DFT results

When tetragonal Sc$_{2}$MnRuCo$_{4}$C$_{2}$ [#139] is calculated with SOGGA, the net magnetic moment μ is 0.30 μB per atom.

We ran MACE-MPA-0 (machine-learned potential) on orthorhombic In$_{2}$GaAlSb$_{4}$ [#38] (biaxially strained by +1% in the (001) plane) (remark: without LO-TO splitting) and found that its highest optical phonon frequency at Γ is 277 cm^-1.

When rhombohedral Mg$_{2}$ZrTiO$_{6}$ [#146] (biaxially strained by +1.2% in the (11$\bar{2}$0) plane) is calculated with rigid-ion Morse (force field), the average volume per atom is 11.2 Å3/atom.

When triclinic C$_{14}$H$_{8}$Fe$_{2}$N$_{6}$O$_{4}$S$_{4}$ [#2] (pressure: 8 GPa) is calculated with DD-RSH-CAM, the max. atomic spin moment m$_{s}$ is 3.657 μB.